Computed values

| Compound | Symmetry | System | Functional | Remark | Result |
|---|---|---|---|---|---|
| Hf₆ZrNbN₈ | P3m1, no. 156 | - | r²SCAN | - | unit-cell parameter a 3.119 Å; c lattice constant 21.78 Å |
| TiAg₂(10-11) surface | P6/mmm, no. 191 | 11.1 Å film | GGA-PBEsol | - | E_vac − E_F 4.42 eV |
| MnHg₇S₈ | Fmm2, no. 42 | close pair | r²SCAN | - | total magnetic moment per cell 9.926 Bohr magnetons; maximum local spin moment 4.339 Bohr magnetons; pair association energy (negative favors association) 0.014 eV |
| YSc₂In₂N₅(1 1 0) surface | I4/mmm, no. 139 | 4.6 Å film | vdW-DF3-opt2 | doubtful: it includes the strain energy of another functional's geometry | surface energy γ 1.11 J m⁻² |
| Ba8Pd4TeS3 | C2/m | - | PET-OMAD-S+D3(BJ) (machine-learned potential) | - | v_t (polycrystal) 1.879 km s⁻¹; Debye characteristic temperature from elastic data 196.8 K |
| Hf₂TiGe₂ | P4/mbm, no. 127 | neutral C at an interstitial site, 30-atom cell, from the pure elements | AM05 | doubtful: it includes the strain energy of another functional's geometry | formation enthalpy -1.46 eV |
| Hg₃SSe₂ | Cmc2₁, no. 36 | - | PET-OMat-S+D3(BJ) (machine-learned potential) | without LO-TO splitting | highest Γ-point phonon frequency 255 cm⁻¹ |
| MgSc₂Zn | P4mm, no. 99 | - | HSE06 | - | calculated band gap 0.00 eV |
| GdRu4Sn6 | I-42m | - | BLYP+U | - | density of electronic states g(E) within roughly 0.4 eV on either side of the Fermi level 0.548 states/eV per atom; spin polarization P close to the Fermi level -2.00 %; maximum local spin moment 6.914 Bohr magnetons |
| InB₄P₅ | Cm, no. 8 | neutral In on the P site (next to 3 B), 30-atom cell, from the pure elements | HSE06 | doubtful: it includes the strain energy of another functional's geometry | formation enthalpy 3.67 eV |
| cubic Pt₃Al | - | substitutional Ti on the Pt site, 16.7% Ti | TPSS | - | density of electronic states g(E) within roughly 0.4 eV on either side of the Fermi level 0.776 states/eV per atom |
| Nb | Cccm, no. 66 | - | r²SCAN | - | density of electronic states g(E) within roughly 0.2 eV on either side of the Fermi level 1.006 states/eV per atom |
| MgPtPdAl | F-43m | (110) surface, 17.4 Å film | HSE06 | - | E_vac − E_F 4.45 eV |
| TaRh2Al | I4/mmm | - | SevenNet-l3i5 (machine-learned potential) | - | compression modulus 218 GPa |
| L12 TiRh₃ | - | substitutional Cu on the Rh site, 8.33% Cu | HSE06 | - | density of electronic states g(E) within roughly 0.4 eV on either side of the Fermi level 0.541 states/eV per atom |
| Zr₄CrZn₃(1 1 0) surface | P4/mmm, no. 123 | 11.6 Å film | HSE06 | doubtful: it includes the strain energy of another functional's geometry | surface energy γ 1.37 J m⁻² |
| IrPt | P4/nmm, no. 129 | - | r2SCAN+D3(BJ)-ATM+SOC | - | density of electronic states g(E) within roughly 0.4 eV on either side of the Fermi level 1.075 states/eV per atom |
| HfTiSi(0 1 0) surface | Pnma, no. 62 | 9.1 Å film | r²SCAN | - | mean NN distance 2.624 Å; slab thickness d between the centres of the outermost atoms 7.479 Å; shortest interatomic distance 2.568 Å |
| trigonal Na₃InCl₆(0001) surface | - | 12.4 Å film | GW (G0W0 from PBE) | - | calculated band gap 7.17 eV |
| Ba₃Sr₃Mg₃Zn₂HgN₃ | Pmmm, no. 47 | - | GGA-PBEsol | - | atomic volume 25.1 Å³/atom |
| InAlGaP₂As | C2, no. 5 | - | HSE06 | - | volumetric mass density 4.209 g cm⁻³; mean NN distance 2.426 Å; unit-cell parameter a 5.668 Å; b-axis length 17.11 Å; c lattice constant 5.670 Å; conventional unit cell angle β 90.22 deg |
| Na7PbLi8S8 | C2/m | close pair | HSE06 | - | shortest Pb–Pb distance 3.099 Å |
| ZrNi3Ge2Si2 | Pm | neutral Si vacancy (10-fold site), 32-atom cell | LDA | doubtful: a label or description may not fit the structure that was computed | density of electronic states g(E) within roughly 0.4 eV on either side of the Fermi level 0.494 states/eV per atom |
| ScIrO₄(0 0 1) surface | P2₁/c, no. 14 | 10.5 Å film | WC | - | E_vac − E_F 5.66 eV |
| Ra₂MnF₆ | P-3m1, no. 164 | neutral H at an interstitial site, 27-atom cell | GGA-PBEsol | - | total magnetic moment per cell 16 Bohr magnetons; maximum local spin moment 4.525 Bohr magnetons |
| Mg₂CoZn₃ | R-3m, no. 166 | - | OFR2 | - | density of electronic states g(E) within roughly 0.4 eV on either side of the Fermi level 0.461 states/eV per atom |
| fluorite-type PtSn₂ | Fm-3m, no. 225 | substitutional Fe on the Pt site, 1 in 8 | r²SCAN | - | unit-cell parameter a 6.426 Å; ⟨d_NN⟩ (dopant site, 8-fold coordination) 2.687 Å; ΔV_atom/V_atom -2.495 % |
| inverse spinel MgIn₂O₄ | Imma, no. 74 | substitutional Ag on the Mg site, 1 in 4 | GGA-PBEsol | doubtful | energy of substitution 6.18 eV |
| MgY₃Ir₂ | P4/mmm, no. 123 | - | r2SCAN+rVV10 | - | atomic volume 22.3 Å³/atom |
| Ru2CoCuAl2 | P4/mmm | - | r²SCAN | doubtful: it includes the strain energy of another functional's geometry | formation enthalpy -0.24 eV atom⁻¹ |
| SrTiIr(1 0 0) surface | P4/nmm, no. 129 | 8.6 Å film | SCAN+rVV10 | - | density of electronic states g(E) within roughly 0.2 eV on either side of the Fermi level 0.971 states/eV per atom |
| Ti4FeNi | P4/mmm | (101) surface, 11.3 Å film | r2SCAN+rVV10 | - | E_vac − E_F 3.36 eV |